When nickel on the zirconium site in m-ZrO2 (charge -1, spin 1/2, about C1 symmetry, nucleus: Ni with 6 O at 1.86 to 2.19 Å, part of the defect and with the most spin) is calculated with HSE06 (remark: transition-metal guests' couplings missed their lab check; the orbital term is left out, and may be large), the axial nickel-61 hyperfine coupling constant b (convention A∥ = a + 2b) is -65.7 MHz.
We ran DD-r2SCAN on nitrogen on the oxygen site in alpha-quartz GeO2 (M_tot = 1 μ_B at q = 0, M_tot = 0 μ_B at q = -1) (remark: such values missed their lab check) and found that its FWHM at 0 K of the luminescence from electron capture by a centre of charge 0 is 0.56 eV and its FWHM at 0 K of the luminescence from hole capture by a centre of charge -1 is 0.56 eV.
When the gas-phase protolysis RuCp2 + CH3SH → Ru(CH3S)Cp + CpH is calculated with ωB97M-V//ωB97X-D3(BJ) (remark: this method missed its lab check on transition metals' reaction enthalpies), the molar reaction enthalpy ΔrH at T = 298 K is 214.7 kJ mol⁻¹, the Gibbs free energy of reaction at 100 °C and 1 bar is 201.3 kJ mol⁻¹, the Gibbs free energy of reaction at 200 °C and 1 bar is 198.0 kJ mol⁻¹, the Gibbs free energy of reaction at 300 °C and 1 bar is 194.9 kJ mol⁻¹ and the Gibbs free energy of reaction at 400 °C and 1 bar is 191.9 kJ mol⁻¹.
We ran HSE06 on aluminum on the silicon site next to a missing oxygen atom in zircon-type ZrSiO4 (charge +2, spin 1/2, about C1 symmetry, nucleus: Zr with 8 O at 2.11 to 2.31 Å, 2.18 Å from the atom with the most spin) and found that its quadrupole interaction constant eQV_zz/h for zirconium-91 is -20.8 MHz, its asymmetry of the EFG tensor is 0.42, its Voronoi spin population of the atom is -0.009 electrons, its s-orbital spin population in the atom's PAW sphere is -0.002 electrons, its p-orbital spin population in the atom's PAW sphere is -0.001 electrons and its d-projected spin magnetization within the atom's PAW sphere is -0.008 electrons.